First-principles data

crystal  system  expt.  functional  remark  result
rhenium in ruthenium at 800 K  -  -  r2SCAN meta-GGA  -  segregation free energy at grain boundaries (ΔF_seg) -0.053 eV; minimum segregation energy -0.050 eV; volume change per solute atom 1.091 Å^3
α-Al(110)/cubic MgAl2O4(110)  -  -  r²SCAN+rVV10  -  shortest nearest-neighbor distance across the interface 1.75 Å; interfacial dipole 0.62 eV
hexagonal MoS2(0001)/cubic CaTe(100) heterointerface  -  -  r²SCAN+rVV10 with HSE06 band edges  -  ΔEv (MoS2 relative to CaTe) -0.83 eV; ΔEc (MoS2 relative to CaTe) -1.40 eV
vertical HfS2/ZrNCl heterostructure of monolayers  -  -  r²SCAN+rVV10 with HSE06 band edges  this method failed a lab check: barrier for holes  ΔEv (ZrNCl relative to HfS2) -0.507 eV
Y(0001) on SnO2(100) (rutile structure)  -  -  r²SCAN+rVV10 with HSE06 band edges  the interface didn't stay intact  Schottky barrier to the conduction band -0.80 eV
junction between PbTi0.75Sn0.25O3 and PbTiO3, pseudomorphic on PbTiO3(001)  -  -  a dielectric-dependent hybrid with spin–orbit coupling  this method failed a lab check: barrier for electrons  ΔEc (PbTiO3 relative to PbTi0.75Sn0.25O3) 0.045 eV
orthorhombic Nb3B4(001)/tetragonal Hf3Si2(100)  -  -  r²SCAN+rVV10  -  interface separation energy 4.29 J/m^2; shortest nearest-neighbor distance across the interface 2.58 Å; contact potential across the interface 0.74 eV
junction between InP and Hg0.5Mg0.5S0.875Se0.125, pseudomorphic on InP(110)  -  -  HSE06 with spin–orbit coupling  this method failed a lab check: barrier for electrons  ΔEc (Hg0.5Mg0.5S0.875Se0.125 relative to InP) -0.204 eV
junction between GaSb and AlSb, pseudomorphic on GaSb(001)  -  the interface of GaSb with AlSb: conduction band offset 0.487 eV (AlSb's edge is the higher, 300 K), valence band offset 0.4 eV (in size)  HSE06 with spin–orbit coupling  -  ΔEc (AlSb relative to GaSb) 0.417 eV; ΔEv (GaSb relative to AlSb) 0.450 eV; theoretical Eg(GaSb) 0.589 eV; theoretical Eg(AlSb) 1.456 eV
O-terminated diamond(001) covered by Ti  -  -  r2SCAN meta-GGA  -  interface energy -6.46 J/m^2
P-3m1 SrZn2As2(0001) on P63/m Si3N4(0001)  -  -  r²SCAN+rVV10 with HSE06 band edges  -  ΔEv (SrZn2As2 relative to Si3N4) 0.44 eV; ΔEc (SrZn2As2 relative to Si3N4) -4.27 eV
film of Re(0001) on MgF2(100) (rutile structure)  -  -  r²SCAN+rVV10 with HSE06 band edges  -  Schottky barrier to the conduction band 2.88 eV
cuprite Cu2O(110)/cubic CoCr2O4(110) heterointerface  -  -  r²SCAN+rVV10 with HSE06 band edges  -  ΔEv (Cu2O relative to CoCr2O4) 1.25 eV; ΔEc (Cu2O relative to CoCr2O4) -0.65 eV
monoclinic Nb2O5(111)/orthorhombic antiperovskite Sr3SiO(010)  -  -  r²SCAN+rVV10  -  interface separation energy 1.97 J/m^2; shortest nearest-neighbor distance across the interface 1.89 Å; interfacial dipole 2.42 eV
P4mm BaTiO3(100) on P42/mnm GeO2(100)  -  -  r²SCAN+rVV10  -  interface separation energy 1.18 J/m^2; shortest nearest-neighbor distance across the interface 1.81 Å; interfacial dipole -1.30 eV
MoSTe on WSSe  -  -  r²SCAN+rVV10 with HSE06 band edges  -  ΔEc (MoSTe relative to WSSe) 0.030 eV
tetragonal MoSi2(110) on top of InSe(0001) [P-6m2]  -  -  r²SCAN+rVV10 with HSE06 band edges  this method failed a lab check: a barrier's change between two metals on one substrate  Schottky barrier to the conduction band -0.13 eV; Schottky barrier to the valence band 1.23 eV
hexagonal TaSi2(10-10)/tetragonal CuAlS2(101)  -  -  r²SCAN+rVV10  -  shortest nearest-neighbor distance across the interface 2.26 Å; interfacial dipole -0.91 eV
BAs(001) covered by NiGe  -  -  r²SCAN with HSE06 band edges  this method failed a lab check: a barrier's change between two contacts on one III–V crystal; this method failed a lab check: a barrier's change between two nitrides or other such compounds on Si or Ge  Schottky barrier to the conduction band 1.41 eV; Schottky barrier to the valence band 0.35 eV
P42/mnm IrO2(110) on I41md NbP(101)  -  -  r²SCAN+rVV10  -  interface separation energy 3.09 J/m^2; shortest nearest-neighbor distance across the interface 1.64 Å; contact potential across the interface 1.51 eV
Al on GaN(10-10)  -  Al on GaN: Schottky barrier for electrons 0.8 eV (chemically cleaned, air-exposed surface, SXPS), Schottky barrier for holes 2.5 eV (chemically cleaned, air-exposed surface, SXPS)  r²SCAN with HSE06 band edges  this method failed its lab check  Schottky barrier to the conduction band 0.59 eV; Schottky barrier to the valence band 2.56 eV
orthorhombic TiGe2(010) on top of trigonal MgAl2C2(0001)  -  -  r²SCAN+rVV10 with HSE06 band edges  this method failed a lab check: a barrier's change between two metals on one substrate  Schottky barrier to the conduction band 1.72 eV; Schottky barrier to the valence band 0.81 eV
amorphous Mg0.6Sc0.4O1.2 on monolayer MoTe2  -  -  r2SCAN meta-GGA  a learned potential made the glass; this method failed its lab check  ρ (insulator) 3.260 g/cm3; ion-clamped dielectric constant of the insulator 3.437
I-42d ZnSnAs2(110) on F-43m ZnSe(110)  -  -  r²SCAN+rVV10 with HSE06 band edges  not checked against measurements  ΔEv (ZnSnAs2 relative to ZnSe) 1.02 eV; ΔEc (ZnSnAs2 relative to ZnSe) -0.68 eV
orthorhombic LaYO3(100)/cubic ScF3(110)  -  -  r²SCAN+rVV10  -  interface separation energy 2.28 J/m^2; shortest nearest-neighbor distance across the interface 1.98 Å; interfacial dipole -3.10 eV
film of Mo(110) on CeO2(110) (fluorite structure)  -  -  r²SCAN+rVV10  -  equilibrium interface separation deq 1.35 Å
orthorhombic Ni2Ge(001)/rhombohedral GeTe(11-20)  -  -  r²SCAN+rVV10  this method failed a lab check: work of separation  interface separation energy 2.23 J/m^2
α-MoGe2(101)/pyrochlore Gd2Ti2O7(110)  -  -  r²SCAN+rVV10  -  shortest nearest-neighbor distance across the interface 2.00 Å; interfacial dipole 1.10 eV
junction between AlSb and Ga0.6875In0.3125Sb, pseudomorphic on GaSb(001)  -  -  HSE06 with spin–orbit coupling  -  ΔEc (Ga0.6875In0.3125Sb relative to AlSb) -0.557 eV; ΔEv (AlSb relative to Ga0.6875In0.3125Sb) -0.548 eV; theoretical Eg(AlSb) 1.456 eV; theoretical Eg(In0.3125Ga0.6875Sb) 0.351 eV
Co dopant on the interfacial Ti site of the Ti5Si3(0001)/Si(111) contact  1.95×10¹⁴ atoms/cm²  -  r2SCAN meta-GGA  another sort of site lies lower; a nearly equal site gives another shift; an idealized interface; this method failed its lab check  ΦBn 0.41 eV; valence-band Schottky barrier 0.37 eV
tetragonal MgF2(110)/tetragonal ScVO4(100) heterointerface  -  -  r²SCAN+rVV10 with HSE06 band edges  -  ΔEv (MgF2 relative to ScVO4) -2.37 eV; ΔEc (MgF2 relative to ScVO4) 3.12 eV
junction between GaN and Al0.6875In0.3125N, pseudomorphic on GaN(0001)  -  -  HSE06 with spin–orbit coupling  -  ΔEc (Al0.6875In0.3125N relative to GaN) -0.211 eV; theoretical Eg(GaN) 3.223 eV